According to linear response in r²SCAN, rhombohedral ordered Hf0.5Zr0.25Ti0.25N (space group R-3m, rhombohedral) has an electron-phonon coupling λ of 0.82.
According to linear response in r²SCAN, Mo3C2 (space group R-3c) has an electron-phonon coupling λ of 1.76.
At the linear response in PBEsol level, tetragonal YRuSi3 (space group I4mm, tetragonal) shows an electron-phonon coupling λ of 0.53.
At the linear response in PBEsol level, monoclinic Rb3Ag (space group P2_1/m, monoclinic) shows an electron-phonon coupling λ of 0.17.
At the linear response in r²SCAN level, CrRu5B12 (space group P-62m) (spin-orbit: if heavy) shows an electron-phonon coupling λ of 0.21.
At the linear response in r²SCAN level, monoclinic Sc3ZrN3 (space group Cm, monoclinic) (spin-orbit: if heavy) shows an electron-phonon coupling λ of 0.32.
According to linear response in PBEsol, ScTi4N5 (space group I4/mmm) has an electron-phonon coupling λ of 0.67.
According to linear response in PBEsol, cubic ordered Ta0.25Nb0.75C (space group Pm-3m, cubic) has an electron-phonon coupling λ of 0.78.